Formula; Space group; Method; Magnetic moment per atom [Bohr magnetons per atom]
orthorhombic Sc₃TiB₈; Fmmm; DFT-r2SCAN; 0.0
shandite-type Pd₃Tl₂S₂; -; DFT-r2SCAN; 0.0
CsZn2Sb2; I4/mmm; DFT-r2SCAN; 0.0
rhombohedral CaMnO₃ (calcium manganite); R3̄; r2SCAN+U; 0.0
orthorhombic ScC (scandium monocarbide); Pmmn; DFT-r2SCAN; 0.0
Mn4AlSi3; R3; DFT-r2SCAN; 1.1
Ir2SiSb2Te; P21; HSEsol; 0.0
orthorhombic NbGe₂ (niobium digermanide); Cmcm; DFT-r2SCAN; 0.0